Computed values

Within r2SCAN, hexagonal Ti₂Co₃Si (P6₃/mmc) is found to have a shear modulus of 100 GPa and a Young modulus of 260 GPa. hexagonal Cr₄C₃N (P6̄m2) was studied in PBEsol, where its B0 equals 380 GPa. cubic Cu₆TaO₈Cl (Fm3̄m) was studied in r2SCAN+U+rVV10, where its shear modulus equals 54 GPa and its Young modulus equals 147 GPa. Within r2SCAN+D4, orthorhombic GaSbSe (Pbam) is found to have a B0 of 21 GPa. Rb2TeO4 (C2/m) was studied in r2SCAN, where its E_f equals -1.51 eV per atom. Within BEEF-vdW, on RPBE's structures, the (010) surface of La2NiCu2 (Cmcm) is found to have a BEEF-vdW nitrogen adsorption energy E_ads of -1.19 eV. orthorhombic Zn₂GaVN₄ (Pbca) was studied in r2SCAN, where its atomic volume equals 11.6 Å^3/atom. rhombohedral Pt₂Nb₇N₆ (R3m) was studied in r2SCAN, where its density ρ equals 10.42 g/cc, its energy relative to the most stable decomposition products equals 84 meV per atom, its cohesive energy (E_coh) equals 6.80 eV per atom and its electronic DOS g(EF) equals 0.21 per eV per atom. Within r2SCAN, moissanite-6H (SiC) is found to have a shear modulus of 203 GPa and a Young modulus of 469 GPa. As measured, it has a shear modulus of 194 GPa (6H, ceramic, representative of fully dense polycrystal) and a Young's modulus of 450 GPa (6H, approximate value). Within evGW0, triclinic Be₈Ge₈BiP₁₅ (P1) is found to have a calculated band gap of 1.58 eV. Within r2SCAN+rVV10, the (10-11) surface of NdAgCl4 (P3) is found to have an E_surf of 0.44 J m-2. Within r2SCAN, GdGa15As16 (I-43m) is found to have a density ρ of 5.31 g/cc, an energy relative to the most stable decomposition products of 73 meV per atom and a cohesive energy (E_coh) of 3.35 eV per atom. Na3NiHfV3O12 (Ia-3) was studied in r2SCAN (remark: the magnetic order is undecided), where its total magnetic moment per atom equals 0.10 μ_B/atom. TcSi23O48 (C2) was studied in r2SCAN, where its density ρ equals 2.71 g/cc, its energy relative to the most stable decomposition products equals 44 meV per atom and its cohesive energy (E_coh) equals 6.39 eV per atom. cubic Cd₆GeTe₈ (F4̄3m) was studied in HSE06 (remark: without spin-orbit coupling), where its calculated band gap equals 0.18 eV. Within r2SCAN, cubic Sr₆NbO₈ (Fm3̄m) is found to have an O vacancy formation energy E_vac at the surface of 5.97 eV. tetragonal Cu₂BeGeTe₄ (I4̄) was studied in HSEsol, where its total magnetic moment per atom equals 0.00 μ_B/atom. tetragonal Li₂TlZn₄GaS₈ (P4̄2m) was studied in r2SCAN+rVV10, where its shear modulus equals 26 GPa and its Young modulus equals 69 GPa. rhombohedral Zr₆Au₃C₄ (R3̄m) was studied in PBEsol, where its atomic volume equals 15.6 Å^3/atom. Within r2SCAN, trigonal Ta₁₇Mo₁₈CuC₁₈ (P3m1) (spin-paired calculation) is found to have an E_f of -0.36 eV per atom. Within r2SCAN+rVV10, the (100) surface of Hf3Zr3O10Se2 (P21/c) is found to have an E_surf of 0.37 J m-2. monoclinic Ca₃HfSi₂O₉ (P2₁/c) was studied in r2SCAN, where its B0 equals 115 GPa. Within r2SCAN, triclinic GdHf₃Ti₈O₂₃F (P1) (remark: the magnetic order is undecided) is found to have a total magnetic moment per atom of 0.19 μ_B/atom. InAl2As3 (Cc) was studied in HSE06+D3, where its calculated smallest valence-to-conduction band separation at the same k-point equals 2.26 eV, its calculated band gap in the presence of spin-orbit coupling equals 1.94 eV, its density ρ equals 4.60 g/cc and its energy relative to the most stable decomposition products equals 3 meV per atom.